Computed values

Cs2TlAl3F12 (R-3m) by HSE06 hybrid DFT → theoretical direct gap E_g^dir 6.99 eV, theoretical band gap with SOC 6.43 eV, theoretical smallest direct gap including spin–orbit coupling (SOC) 6.49 eV
Ca3Au4Al7 (C2/m) by r2SCAN meta-GGA → stiffness matrix element C11 152 GPa, stiffness matrix element C12 52.3 GPa, stiffness matrix element C13 46.6 GPa, stiffness matrix element C22 159 GPa, stiffness matrix element C23 68.5 GPa, stiffness matrix element C33 128 GPa